Computed values

* Ir(cyclo[CCH2CH2CHCHCH2CH2CH])Cp adsorbed on Ir(111): rev-vdW-DF2 (remark: this method missed its lab check) reaction energy of formation from solid iridium, gaseous CH4 and gaseous H2 10.95 eV
* an interstitial O2 molecule in amorphous InGaZnO4 of low density (4.75 g/cm³), at a site beside a void where it rests at charge 0 as a triplet O2 molecule, with O bonded to no metal, and O bonded to no metal, Fermi level at the conduction band minimum, against O2 gas: DD-PBE0 (remark: a learned potential made the glass; not checked against measurements, and a related check on crystals missed; without dispersion; one site in one model) E_form, charge state 0 -0.02 eV, E_form, charge state -1 -0.65 eV, E_form, charge state -2 -1.06 eV
* C2 on the (321) surface of molybdenum: rev-vdW-DF2 (remark: this method missed its lab check) E_f (vs. CH4(g), H2(g)) 1.68 eV
* HCOO on the (0001) surface of cobalt: r2SCAN+rVV10//rev-vdW-DF2 (remark: the same calculation in rev-vdW-DF2 missed its lab check) ΔE_form with H2O, CH4 and H2 gases as the energy reference 1.16 eV
* Ru(cyclo[CCHCHCHCHCH])* on Ru(10-15): r2SCAN+rVV10//rev-vdW-DF2 (remark: the same calculation in rev-vdW-DF2 missed its lab check) reaction energy of formation from solid ruthenium, gaseous CH4 and gaseous H2 5.29 eV
* CH2OH* on ScSi(010) (Sc/Si termination, cell with c < a < b): r2SCAN+rVV10//rev-vdW-DF2 (remark: the same calculation in rev-vdW-DF2 missed its lab check) ΔE_form with CH4, H2O and H2 gases as the energy reference 0.62 eV
* star-C4 adsorbed on Rh(211), star-C4: three bare carbon atoms around a fourth: rev-vdW-DF2 (remark: this method missed its lab check) E_f (vs. CH4(g), H2(g)) 6.51 eV
* cyclo[CH2CH2CH2CH2CH] adsorbed on Mo/Si-terminated tetragonal MoSi2(110): RPBE//rev-vdW-DF2 (remark: the same calculation in rev-vdW-DF2 missed its lab check) E_f (vs. CH4(g), H2(g)) 5.08 eV
* cyclo[CH2CH2CHCHCH]* on Al-terminated Al3Ta(110): optB88-vdW//rev-vdW-DF2 (remark: the same calculation in rev-vdW-DF2 missed its lab check) E_f (vs. CH4(g), H2(g)) 4.28 eV
* H_i point defect near the interface of a-HfO2 on a-Al2O3, 1.9 Å inside a-Al2O3 from interface 2, coordinated by 1 O (q = +1) or 2 Hf (q = -1), E_F = E_V of a-HfO2, H2 molecule reference: HISS (remark: one site in one model; not checked against measurements) E_form(q = +1) -3.34 eV
* an N vacancy near the interface of Al2O3 on Al0.25Ga0.75N(0001), 1.5 Å into the Al0.25Ga0.75N from interface 1, the Ga face, (0001), of Al0.25Ga0.75N against Al2O3, at a site bonded to 1 Al + 3 Ga, Fermi level at the VBM of Al0.25Ga0.75N, against N2 molecules: HISS (remark: one site in one model; the defect moves or rebonds away from this site; not converged with the cell's size; not checked against measurements) E_form(q = +3) -4.02 eV, E_form(q = +2) -1.90 eV
* BO adsorbed on Si-terminated CoSi2(111): rev-vdW-DF2 (remark: this method missed its lab check) ΔE_form with BH3, H2O and H2 gases as the energy reference -1.87 eV
* Mo(HN(CH3)2)(NH) adsorbed on Mo/N-terminated β-Mo2N(001): r2SCAN+rVV10//rev-vdW-DF2 (remark: the same calculation in rev-vdW-DF2 missed its lab check) formation energy relative to Mo(s), CH4(g), NH3(g) and H2(g) 1.43 eV
* SiI* on Si-terminated TiSi2(021) (C49 phase, cell with a < c < b): optB88-vdW//rev-vdW-DF2 (remark: the same calculation in rev-vdW-DF2 missed its lab check) ΔE_form with SiH4, HI and H2 gases as the energy reference -1.49 eV
* H_i in the interfacial region of GeO2 on Ge(001), 0.8 Å into the amorphous GeO2 from interface 1, bonded to 1 O at charge +1, bonded to 1 O at charge -1, Fermi level at the VBM of Ge, against H2 molecules: HISS (remark: one site in one model; the H stays a proton, with its electrons on the stack's own atoms; not checked against measurements) E_form(q = 0) 1.04 eV
* SiCl2CH2CHCH2 on the mixed nickel/silicon-terminated NiSi (111) surface: r2SCAN+rVV10//rev-vdW-DF2 (remark: the same calculation in rev-vdW-DF2 missed its lab check) formation energy ΔE_f with respect to gaseous CH4, SiH4, HCl and H2 -0.97 eV
* self-trapped holes (a peroxide at charge +2) in amorphous In-Ga oxide (In:Ga = 1:1), on atoms within a few Å of an O site at the top of the valence band, originally bonded to In at 2.00 Å, In at 2.04 Å, Fermi level at the conduction band minimum, against the perfect film: DD-PBE0 (remark: a learned potential made the glass; not checked against measurements, and a related check on crystals missed; a single hole may be bound too weakly; one site in one model) E_form, charge state +1 2.17 eV
* CH3C(O)CHC(CH2)O on Si-terminated RhSi(011) (MnP prototype, axes b < a < c): r2SCAN+rVV10//rev-vdW-DF2 (remark: the same calculation in rev-vdW-DF2 missed its lab check) ΔE_form with CH4, H2O and H2 gases as the energy reference 4.24 eV
* molecular N2 trapped interstitially in an amorphous In/Ga/Zn oxide, In:Ga:Zn = 10:1:1, next to a void, where at charge 0 it settles as molecular N2, one N forming a 2.26 Å bond to Zn and the other lacking metal bonds, Fermi level at the bottom of the conduction band, N2 gas as the reference state: r2SCAN (remark: a learned potential made the glass; not checked against measurements; without dispersion; one site in one model) E_form, charge state 0 0.39 eV
* CH3CH2CHC adsorbed on Al-terminated RuAl(100): rev-vdW-DF2 (remark: this method missed its lab check) E_f (vs. CH4(g), H2(g)) 4.08 eV
* fluorine interstitial defect in amorphous In-Ga-Zn oxide of metal composition In:Ga:Zn = 2:1:3, fluoride site in the -1 state, F bound to 2 Ga (1.89, 2.12 Å), E_F at the CB edge, ref. ½F2: r2SCAN (remark: a learned potential made the glass; not checked against measurements; one site in one model) E_form, charge state -1 -3.01 eV
* OC(O)C(O)CC(O)O on the (111) surface of copper: r2SCAN+rVV10//rev-vdW-DF2 (remark: the same calculation in rev-vdW-DF2 missed its lab check) ΔE_form with H2O, CH4 and H2 gases as the energy reference 9.14 eV
* an interstitial N2 molecule in amorphous In-Ga-Zn oxide (In:Ga:Zn = 5:1:3), at a site beside a void where it rests at charge 0 as an N2 molecule, with N bonded to no metal, and N bonded to Zn at 2.40 Å, Fermi level at the conduction band minimum, against N2 gas: HSE06 (remark: a learned potential made the glass; not checked against measurements; without dispersion; one site in one model) E_form, charge state 0 1.89 eV
* an O vacancy near the interface of amorphous Al2O3 on amorphous InGaZnO4, 0.2 Å into the amorphous InGaZnO4 from interface 1, at a site bonded to 1 Al + 1 Ga + 1 Zn, Fermi level at the VBM of amorphous InGaZnO4, against O2 molecules: r2SCAN (remark: one site in one model; not checked against measurements) E_form(q = +1) 2.52 eV, E_form(q = 0) 3.76 eV